[r²SCAN] RbPtO6Br (P312): CBM effective mass = 1.96 m_e
[r²SCAN] rubidium sodium magnesium oxide (RbNaMgO2) (C2/c, No. 15): CBM effective mass = 0.37 m_e
[PBEsol] gold gallium selenide (AuGaSe2) (P42/m, No. 84): CBM effective mass = 0.66 m_e
[r²SCAN] Pb3S2Se (Cmcm, No. 63): CBM effective mass = 0.17 m_e
[TASK] NaSbO2 (C2/c, No. 15): CBM effective mass = 0.46 m_e
[TASK] ordered Cd0.2Zn0.8Te0.8S0.2 (I-4, No. 82): CBM effective mass = 0.15 m_e
[LDA] potassium indium bismuth bromide (K2InBiBr6) (R3, No. 146): CBM effective mass = 0.54 m_e
[PBEsol] calcium magnesium telluride (Ca2MgTe3) (P-3m1, No. 164): CBM effective mass = 0.37 m_e